Hf4MoC2N3 [I4mm] was studied in PBEsol+DMFT, where its largest persistent d-electron local moment in the paramagnet equals 0.142 μB, its maximum equal-time d-shell moment equals 1.737 μB and its quasiparticle mass enhancement equals 1.063.
Within HSE06, Co8P8Te5Se3 [P1] (-2% biaxial strain in the (001) plane) is found to have a volume of 15 Å^3/atom.
Ca$_{5}$Ag$_{4}$Al [No. 123] was studied in rev-vdW-DF2 (remark: doubtful), where its near-Fermi-level density of states (DOS, window half-width ≈ 0.2 eV) equals 0.698 states/eV per atom.
Within MS1, C$_{2}$H$_{2}$Cl$_{4}$ [No. 14] (under 0.5 GPa pressure) is found to have a calculated direct band gap of 5.907 eV.